Computed values

formula, symmetry, theory, computed band gap [eV]
C4 Mo2 Ta1 V3, No. 164, DFT-HSE06, 0.00